First-principles data

We ran PBEsol on rescaled r2SCAN geometries on the bound P–vacancy pair, with the vacancy on the Pt site, in Al₂Pt in Fm3̄m, #225 (remark: not checked against measurements; the lowest interstitial has a host atom off its site, which may take a high barrier to reach; in the undisturbed crystal it would dissolve less, bind to vacancies much more strongly and perhaps move faster) and found that its log10 of the vacancies per host atom needed to trap half of the P (100 °C) is -30.9, its log10 of the vacancies per host atom needed to trap half of the P (400 °C) is -17.0 and its log10 of the vacancies per host atom needed to trap half of the P (800 °C) is -10.6.
When Co on La's site in hexagonal La2O3 in P-3m1 is calculated with r2SCAN (remark: this charge state isn't settled), the Bader charge of the Co atom (defect charge -4) is -0.07 e.
We ran rev-vdW-DF2 on CH₂CHCH₂-precovered Mo(321) (2.7 CH₂CHCH₂ per nm²) with adsorbed CHOH (surface cell area 1.11 nm²) (remark: this method missed its lab check on clean surfaces) and found that its formation energy (against CH4(g), H2O(g) and H2(g)) is 1.08 eV and its change in adsorption energy from the clean surface (positive if weaker) is 0.17 eV.
We ran HSE06 on nitrogen replacing oxygen adjacent to tin replacing hafnium in m-HfO₂ (charge +2, spin 1/2, on the O site with 3 Hf at a mean 2.08 Å, about C1 symmetry, nucleus: N with 1 O at 1.39 Å and 2 Hf at 2.14 to 2.24 Å, part of the defect and with the most spin) and found that its isotropic ¹⁴N hyperfine coupling a is 33.4 MHz, its axial ¹⁴N hyperfine coupling b (A∥ = a + 2b) is 40.4 MHz, its quadrupole coupling eQVzz/h of ¹⁴N is -7.15 MHz, its field-gradient asymmetry η is 0.51, its net spin on the atom (in its Voronoi cell) is 0.784 electrons and its net s spin on the atom (in its PAW sphere) is 0.022 electrons.
We ran HSE06 on r2SCAN+rVV10 geometries on polar o-phase (Pca21) ZrO₂ containing uncompensated O vacancies at a site concentration of 1.56% (epitaxially constrained to the polar phase's -2% biaxially strained (111) plane, in its own most stable orientation, Zr₃₂O₆₃ cell) (remark: not checked against measurements) and found that its highest filled level relative to the polar Pca21 film's (aligned at the anions) is 0.01 eV and its lowest empty level relative to the polar Pca21 film's (aligned at the anions) is 0.00 eV.
We ran r2SCAN+rVV10 on the reaction Ge-Se + H2S → Ge-SH + H-Se of one molecule with one Ge-Se bond in GeSe₂ (amorphous) (after reaction at a typical 2.36 Å bond between the Ge under attack (4 Se neighbors) and the leaving Se (2 Ge neighbors, bond angle 102°)) (remark: a learned potential made the glass) and found that its Bader charge of the attacked Ge is 1.08 e, its Bader charge of the leaving Se is -0.16 e, its Bader charge of the molecule's S is -0.36 e and its Bader charge of the transferred H is -0.03 e.
When CH₂OH* → HCHO* + H* on Si-terminated HfSi(210) (b < c < a) is calculated with RPBE//rev-vdW-DF2 (remark: not checked against measurements), the reaction energy (each species adsorbed separately) is -0.58 eV.
When an N atom (in a molecule with no bond to the surface; bonded to 2 C and Si; one of 2 alike) of intact adsorbed SiMe2(NMe2)2 on Ru(0001)-(1×1)-H with H in all fcc hollows (θ = 0.99 nm⁻²) is calculated with PBEsol ΔSCF on r2SCAN+rVV10 geometries (remark: its lab check passed, but had no case like this; at best metastable, as a reacted form is lower; the hole is probably overscreened in this small cell), the core-level N 1s binding energy (from the Fermi level, calibrated to one measured line) is 398.28 eV.
When the etch step (*N)2(*NH)SiF + HF(g) + NH3(g) → (*N)(*NH)SiF2 + *NH + NH3(g) (HF breaking the Si-N back bond (to *N), with NH3 as the proton's relay) on β-Si₃N₄(0001) with surface densities of 6.0 NH₂/nm² and 6.0 NH/nm² (1.50 nm² surface cell) is calculated with transition-state theory on ωB97M-V//r2SCAN+rVV10 with a CCSD(T) cluster correction (remark: r2SCAN+rVV10 missed its lab check on barriers; a higher saddle may lie on the way; the saddle covers only a later part of the step), the log10 of the rate constant of crossing the barrier in s⁻¹ (from the adsorbed state, 25 °C) is -8.5, the log10 of the rate constant of crossing the barrier in s⁻¹ (from the adsorbed state, 250 °C) is 0.6 and the log10 of the rate constant of crossing the barrier in s⁻¹ (from the adsorbed state, 600 °C) is 5.4.
We ran HSE06 on gold replacing barium in rhombohedral TiBaO₃ (chemical potentials referenced to the elemental phases) (remark: not checked against measurements) and found that its formation energy with Fermi level in mid gap is 8.45 eV, its most stable charge with Fermi level in mid gap is -1 e, its formation energy with Fermi level at valence band top (charge +3) is 6.28 eV, its formation energy with Fermi level at valence band top (charge +1) is 6.43 eV and its formation energy with Fermi level at valence band top (charge -1) is 10.53 eV.
When Tc on Zr's site in monoclinic ZrO2 in P21/c (charge +2, spin 1/2, about C1 symmetry, nucleus: Zr with 7 O at 2.04 to 2.27 Å, 3.44 Å from the atom with the most spin) is calculated with PBEsol on HSE06 geometries (remark: hardly checked against measurements for such a metal; the isotropic part is numerically unsure by about 3 MHz; the isotropic part lacks core polarization), the isotropic ⁹¹Zr hyperfine coupling a is -15.6 MHz.
When TiN(100) with Co in place of one N atom 4.3 Å below the surface is calculated with r2SCAN+rVV10 on rescaled rev-vdW-DF2 geometries (remark: the same calculation in rev-vdW-DF2 missed its lab check on pure metals; a lower state may have been missed; a lower magnetic state may have been missed), the substitution energy (Co taken from ferromagnetic solid Co, N returned to gaseous NH3 minus 3/2 H2) is 5.31 eV.
We ran r2SCAN on an O atom (bonded to 3 In and 1 Ga at 1.83 to 2.26 Å) (the higher in coupling of 2 such) in amorphous In-Ga oxide (In:Ga = 2:1) (defect-free, quenched sample 3) (remark: such values missed their lab check; a learned potential made the glass) and found that its quadrupole coupling C_Q of ¹⁷O is -1.48 MHz and its field-gradient asymmetry η is 0.59.
When the reaction Ge-O + NH3 → Ge-NH2 + H-O of one molecule with one Ge-O bond in GeO₂ (amorphous) (one 1.77 Å bond in a 114° Ge–O–Ge bridge, selected for low TS energy, attacked Ge center bearing 4 O, leaving O shared by 2 Ge, evaluated prior to the molecule's arrival) is calculated with r2SCAN+rVV10 (remark: a learned potential made the glass), the Bader charge of the attacked Ge is 2.50 e and the Bader charge of the leaving O is -1.21 e.
When nitrogen replacing oxygen in anatase TiO₂ (M_tot = 1 μ_B at q = +2, M_tot = 0 μ_B at q = +1, metastable state at q = +2) is calculated with DD-r2SCAN (remark: one charge is never the lowest (negative U); the host also self-traps holes; such barriers missed their lab check, and real ones can be far lower), the Marcus capture barrier (hole capture at charge +1) is 0.32 eV.
We ran PBEsol on rescaled r2SCAN geometries on mode I cleavage on (112̄0) in ZrB₂ in P6/mmm, #191 (AlB₂ structure, interlayer spacing of 1.58 Å at the cut, mixed Zr/B termination on both faces) (remark: not checked against measurements) and found that its relaxed work of separation (both faces together, in the 1×1 cell) is 7.65 J/m², its rigid work of separation (both faces together, unrelaxed) is 7.99 J/m² and its peak traction (in rigid separation, estimated at r2SCAN's peak opening) is 58.6 GPa.
We ran PBEsol on r2SCAN geometries on cobalt replacing carbon in HfC in Fm3̄m, #225 (rich limits from the elemental reference phases or the onset of spontaneous vacancy formation, neglecting secondary compound phases) (remark: not checked against measurements) and found that its solution energy (Hf-rich, Co from bulk Co) is 3.62 eV and its solution energy (C-rich, Co from bulk Co) is 4.84 eV.
When N on O's site with added H near the interface of amorphous Al2O3 on β-Ga2O3(-201) (site 3.3 Å deep in the β-Ga₂O₃ layer from interface 1) is calculated with HSE06 (remark: one site in one model; the passivant doesn't stay bonded at the defect; not checked against measurements), the binding energy (positive if bound) relative to a free H atom (charge +3 before and after) is 3.97 eV and the binding energy (positive if bound) relative to a free H atom (charge +1 before and after) is 4.12 eV.
We ran rev-vdW-DF2 on the reaction Ir(EtCp)(CO)2* → Ir(cyclo[C(CHCH3)CHCHCHCH])(CO)2* + H* on Ir(111) precovered with 7.4 O per nm² (surface cell area 1.61 nm²) and found that its C-H distance in the transition state (breaking bond) is 1.55 Å, its magnitude of the transition state's imaginary frequency (rigid slab) is 878 cm-1, its net Bader charge on the adsorbate in the transition state is 0.22 e and its zero-point correction to the forward barrier is -0.16 eV.
When aqueous Ge-Si scission with HF₂⁻ as the etching species (GeH₂(SiH₃)-SiH₃ cluster for SiGe) (1 extra explicit H2O, 1 M etchant, direct path, no adduct) is calculated with LC-ωPBE-D3(BJ)/SMD//B3LYP-D4 (remark: this method missed its lab check; the change with temperature is unreliable; with so few waters the barrier may be far off; ωB97M-V's barriers for Ge and SiGe are far above those from measured etch rates), the log10 of the Eyring rate per bond in s⁻¹ (80 °C, 1 mol/L of etchant) is -13.3.
When an O atom (bonded to 3 Ga; 3.68 Å from the defect) at interstitial H (charge -1; as H on metal; nearest metals Ga at 1.6 Å, Ga at 2.0 Å, Ga at 2.7 Å, Ga at 2.9 Å and Ga at 2.9 Å) in a-Ga₂O₃ is calculated with r2SCAN (remark: such values missed their lab check; a learned potential made the glass; usually not the lowest form at this charge), the quadrupole coupling C_Q of ¹⁷O is 5.96 MHz and the field-gradient asymmetry η is 0.36.
When a C atom (bonded to H and 2 N; C-N 1.32 to 1.34 Å) of intact adsorbed 1,2,4-triazole on adsorbate-free Co(0001) (θ = 1.19 nm⁻²) is calculated with PBEsol ΔSCF on r2SCAN+rVV10 geometries (remark: not checked against measurements; a charge-transfer final state, so the main line may lie higher), the core-level C 1s binding-energy shift (relative to C bonded to H and 2 N in gaseous triazole, 1.32 and 1.34 Å from its heavy neighbours, after adding the adsorbate-free surface's work function) is -1.38 eV.
We ran PBEsol on HSE06 geometries on scandium replacing magnesium adjacent to hydrogen in an interstitial position in rock-salt MgO (charge +1, spin 1/2, about C3v symmetry, nucleus: Mg with 6 O at 2.06 to 2.14 Å, 3.62 Å from the atom with the most spin, mean of 6 alike) (remark: this charge is never the stable one; the isotropic part lacks core polarization) and found that its isotropic ²⁵Mg hyperfine coupling a is -1.22 MHz and its axial ²⁵Mg hyperfine coupling b (A∥ = a + 2b) is -0.15 MHz.
When F on O's site next to W on Hf's site in HfZrO4 in Pc (polar orthorhombic phase, Hf and Zr in alternate (001) planes, charge -1, spin 1, on the O site with 2 Hf and 1 Zr at a mean 2.11 Å, about C1 symmetry, nucleus: O with 1 W at 2.05 Å, 1 Hf at 2.11 Å and 2 Zr at 2.13 to 2.22 Å, 2.05 Å from the atom with the most spin) is calculated with DD-PBE0 on HSE06 geometries, the isotropic ¹⁷O hyperfine coupling a is 1.14 MHz, the axial ¹⁷O hyperfine coupling b (A∥ = a + 2b) is 2.88 MHz, the quadrupole coupling eQVzz/h of ¹⁷O is -1.66 MHz and the net spin on the atom (in its Voronoi cell) is 0.063 electrons.
We ran LC-ωPBE-D3(BJ)/SMD//B3LYP-D4 on the breaking of the Si-O bond in a cluster model of SiO₂, Si(OSiH₃)(OH)₂-OH, by HF with H₃O⁺ participation in the aqueous phase (3 more waters included explicitly, 1 mol dm⁻³ etchant with its components already associated, proceeds associatively) (remark: this method missed its lab check) and found that its Gibbs energy of the reactant complex relative to the separated reactants (25 °C) is 27.1 kJ/mol.
We ran harmonic transition-state theory on rev-vdW-DF2 on the reaction SiHCl3* → SiHCl2* + Cl* on Si-terminated MnP-type RhSi(011) (axes b < a < c) precovered with 20.2 Rh per nm² (1.58 nm² cell) (remark: this method missed its lab check on clean surfaces' barriers; the saddle is mainly another motion than the bond's breaking) and found that its log10 of the backward rate constant in s⁻¹ (300 °C, per site at unit coverages) is -12.4 and its log10 of the reaction probability per collision from the gas (300 °C) is 0.0.
We ran DD-RSH-CAM on potassium replacing aluminum in AlSb in F4̄3m, #216 (remark: not converged with the cell's size; spin-orbit coupling matters here, and is left out) and found that its transition level above valence band (0/-1) is 0.57 eV and its transition level below conduction band (0/-1) is 1.22 eV.
We ran rev-vdW-DF2 on a 5-layer stack of H-MoTe2 in AbA BcB CaC BcB CaC stacking (stacking written from the bottom layer up, anion sites capitalized) (remark: not checked against measurements) and found that its valence band maximum relative to the vacuum above is -5.024 eV and its conduction band minimum relative to the vacuum above is -4.208 eV.
We ran r2SCAN molecular dynamics on the recoil ejection of N from the surface of pristine Cu(111) after an uptake of 18.2 N atoms nm⁻² (outward normal impulse on an outermost nitrogen atom bound to the surface via 4 copper neighbors, recoil energy 6.513 eV, one trajectory in a 0.66 nm² simulation cell at 0 K) and found that its gain in potential energy (at 5.82 fs) is 0.96 eV, its gain in potential energy (at 12.54 fs) is 2.95 eV, its gain in potential energy (at 19.73 fs) is 4.38 eV, its gain in potential energy (at 31.34 fs) is 5.07 eV, its gain in potential energy (at 45.14 fs) is 5.30 eV and its gain in potential energy (at 60.3 fs) is 5.44 eV.
When an O atom (bonded to 2 Ga and 1 Zn; 3.08 Å from the defect) at an O vacancy (charge +2; the missing O was bonded to 2 Ga and 1 Zn; nearest metals Ga at 2.3 Å, Ga at 2.5 Å, Ga at 2.6 Å, Zn at 3.1 Å and Ga at 3.4 Å) in amorphous Ga-Zn-O with Ga:Zn = 2:1 is calculated with LAK on r2SCAN geometries (remark: such values missed their lab check; a learned potential made the glass), the quadrupole coupling C_Q of ¹⁷O is -5.68 MHz.
We ran harmonic transition-state theory on rev-vdW-DF2 on the reaction CoH(PF₃)₄* → CoH(PF₃)₃* + PF₃* on Co/Si-terminated CoSi(100) precovered with 10.2 H per nm² (surface cell area 1.56 nm²) (remark: this method missed its lab check on clean surfaces' barriers; only an estimate, as no saddle converged; may be too fast, as any rise to the separated fragments isn't counted) and found that its log10 of the forward rate constant in s⁻¹ (200 °C) is -11.6, its log10 of the forward rate constant in s⁻¹ (300 °C) is -7.6, its log10 of the forward rate constant in s⁻¹ (400 °C) is -4.9 and its log10 of the reaction probability per collision from the gas (300 °C, if the layer doesn't block it) is -20.6.
We ran BEEF-vdW on rev-vdW-DF2 geometries on an ordered monolayer of the amine C4H11N (R-NH2 → RNH2*, R = butyl) on uncoated RuO₂(110) substrate (5.1 molecules/nm², 2 per cell) (remark: not checked against measurements; r2SCAN+rVV10's magnetism here may be an artefact) and found that its work function of the uncoated surface is 5.78 eV.